hybrid DFT (HSE06) gives MoTaO5 (space group C2/c) a calculated smallest direct gap of 1.96 eV.
hybrid DFT (HSE06) gives CuAlTeSe (space group Cc) a calculated smallest direct gap of 2.22 eV.
hybrid DFT (HSE06) gives NdGaGe2O7 (space group P21/c) (remark: 4f levels left out) a calculated smallest direct gap of 5.16 eV.
hybrid DFT (HSE06) gives GaZnAgSe3 (space group Cc) a calculated smallest direct gap of 1.45 eV.